{"formula": "Si3N4", "case": "N primary knock-on atom (PKA), β-Si3N4 structure, on a threefold axis, bonded to 3 Si, 182-atom cell at 0 K, kicked about 3° off [-1010], 50° from pointing at a bonded neighbour, on a line that passes 1.3 Å from the Si atom 1.1 Å ahead, one trajectory after a recoil of 14.3 eV", "xc": "r2SCAN molecular dynamics", "recoil atom kinetic energy after 2.43 fs [eV]": 12.59, "recoil atom kinetic energy after 4.18 fs [eV]": 10.25, "recoil atom kinetic energy after 5.13 fs [eV]": 9.02, "recoil atom kinetic energy after 8.36 fs [eV]": 6.24, "recoil atom kinetic energy after 12.24 fs [eV]": 4.16, "recoil atom kinetic energy after 17.06 fs [eV]": 2.71}